{"compound": "the aqueous equilibrium [Zn(H2O)6]²⁺ ⇌ [Zn(OH)(H2O)5]⁺ + H⁺", "method": "ωB97M-V/SMD//B3LYP-D4 with no outer waters and a literature proton hydration energy", "remark": "this method missed its lab check; the method's mean absolute error on like measurements is 4.1 log units", "pKa at 25 °C": 7.8, "standard Gibbs energy of reaction at 25 °C [kJ/mol]": 44.6}
{"compound": "the reaction SiH3OC(CH3)(CHC(CH3)(O))* → SiH2OC(CH3)(CHC(CH3)(O))* + H* on Ru/Si-terminated CsCl-type RuSi(110)", "method": "r²SCAN+rVV10//rev-vdW-DF2", "remark": "the same calculation in rev-vdW-DF2 missed its lab check; a lower, chelated state may have been missed; it probably has a faster way to split", "activation barrier from the adsorbed reactant [eV]": 0.31}
{"compound": "Hf3As2", "space_group": "Pnma", "system": "r2SCAN structure, axes b < c < a", "method": "r²SCAN + spin-orbit coupling", "ballistic conductance per area (across the (111) plane) [×10¹⁵ S/m²]": 0.207}
{"compound": "Si0.5Ge0.5(100)(2×1) with one F per dimer atom", "system": "etch step F(g) → F (on its neighbour Ge), with none of the surface's bonds parted (the first reaction of F• near the Ge-Ge back bond of (*Ge)GeF3; once the site has reacted with 2 F2), 1.22 nm² surface cell", "method": "r²SCAN+rVV10", "remark": "its electronic state is in doubt; one random arrangement of the alloy; the product is barely a minimum", "length of the new Ge-F bond in the product [Å]": 1.85}
{"compound": "bare RuAl(110) surface", "system": "surface Ru atom (bonded to H, 6 Al and 4 Ru, and to C of the adsorbate; 0.1 Å above the adsorbate-free surface's top heavy atom; one of 2 alike) beside reacted GaEt3 (split into C2H5Ga (on Al and Ru) and 2 × C2H5 (on Ru)), adsorbate coverage of 1.00 per nm²", "method": "r²SCAN on r²SCAN+rVV10 geometries", "remark": "other products may be lower", "Bader charge of Ru (ground state) [e]": -1.67, "Bader charge of Ru (with the core hole, counting its charge) [e]": -1.51}
{"compound": "As + Pd system (two neutral atoms in free space)", "system": "lowest-energy spin-unrestricted solution found", "method": "scalar-relativistic ωB97M-V", "remark": "unlike r2SCAN's", "net number of unpaired spins (1.6 Å apart)": 3, "net number of unpaired spins (1.8 Å apart)": 3}
{"compound": "Mo-site Cu in free-standing 2H-MoS2 single layer", "method": "rev-vdW-DF2", "most stable charge with Fermi level in mid gap [e]": 0.00}
{"compound": "Sb substituting for Si at the (131) twin boundary in C54 TiSi2", "system": "substituting on the most open Si site, one solute atom per 0.73 nm², with a the shortest axis and c the longest", "method": "DFT-r2SCAN", "remark": "not checked against measurements", "segregation energy from a substitutional site in bulk TiSi2 (negative if bound) [eV]": 0.15}
{"compound": "unimolecular decomposition YCl2(SH)⁻ → Cl⁻ + YCl(SH) in vacuum", "method": "ωB97M-V//ωB97X-D3(BJ)", "remark": "not checked against measurements", "dissociation energy at 0 K [eV]": 3.18}
{"compound": "amorphous SiO2 surface bearing 4.1 OH groups per nm²", "system": "reaction O-H* + Mo(PhEt)2 → O-Mo(PhEt)(PhEt·H)* (Mo(PhEt)2 = bis(ethylbenzene)molybdenum) at a full inhibitor layer of (dimethylamino)trimethylsilane (bound by SiMe3(NMe2) + H* → SiC3H9* + C2H7N; 2.8 per nm²), A = 1.45 nm², P = 10 Pa", "method": "transition-state theory on HSE06-D3(BJ)//r²SCAN+rVV10", "remark": "not checked against measurements; a spectator ligand has slipped on or left its metal; an unconfirmed saddle; one patch of a glass that a learned potential made; the product can fall back, so it assumes a further step that takes 1 s; the slab has a lower form; with estimated vibrations", "log10 of the net rate per site in s⁻¹, ignoring competing reactions (150 °C)": -48.9, "log10 of the net rate per site in s⁻¹, ignoring competing reactions (250 °C)": -42.6, "log10 of the net rate per site in s⁻¹, ignoring competing reactions (350 °C)": -38.3}
{"compound": "α-Al2O3", "space_group": "R-3c", "system": "C on Al's site next to Zn on Al's site, charge 0", "method": "DFT-r2SCAN", "remark": "such values missed their lab check", "initial-state O 1s binding-energy shift from the perfect crystal (one atom 3.8 Å from the defect's centre) [eV]": -1.12}
{"compound": "B + V system (two neutral atoms in free space)", "system": "lowest-energy state found, classical scattering from the repulsive branch, B incident on V at rest, as a function of laboratory energy", "method": "scalar-relativistic r²SCAN", "remark": "not checked against measurements", "nuclear stopping cross section (at 121 eV) [eV Å²]": 63.0, "nuclear stopping cross section (at 364 eV) [eV Å²]": 106, "nuclear stopping cross section (at 1212 eV) [eV Å²]": 148, "nuclear stopping cross section (at 3637 eV) [eV Å²]": 174}
{"compound": "gaseous AlCl2(NHMe)", "system": "name: dichloro(methylamido)aluminium", "method": "r²SCAN-D4//ωB97X-D3(BJ)", "remark": "not checked against measurements", "adiabatic ionization energy [eV]": 8.77, "adiabatic electron affinity [eV]": 0.77, "anion vertical detachment energy [eV]": 1.83}
{"compound": "the reaction CH2CO* → CH2C* + O* on W(110)", "method": "r²SCAN+rVV10//rev-vdW-DF2", "remark": "the same calculation in rev-vdW-DF2 missed its lab check", "activation barrier from the adsorbed reactant [eV]": 0.38, "energy of the transition state relative to the gas-phase reactant [eV]": -2.93}
{"compound": "amorphous mixed oxide of indium, gallium and zinc in the atomic proportions 1:3:2", "system": "O atom (bonded to 2 Ga and 1 Zn; 3.69 Å from the defect) at an O vacancy holding two H (charge 0; as two H on metals; the missing O was bonded to 1 Ga and 3 Zn; nearest metals Ga at 1.8 Å, Zn at 2.0 Å, Zn at 2.2 Å, Zn at 2.2 Å and Ga at 3.0 Å)", "method": "LAK on r²SCAN geometries", "remark": "such values missed their lab check; a learned potential made the glass", "quadrupole coupling C_Q of ¹⁷O [MHz]": 4.34}
{"compound": "N_Si in free-standing monolayer WSi2N4", "method": "r²SCAN+rVV10", "remark": "a further charge may be stable", "most stable charge with Fermi level in mid gap [e]": -1}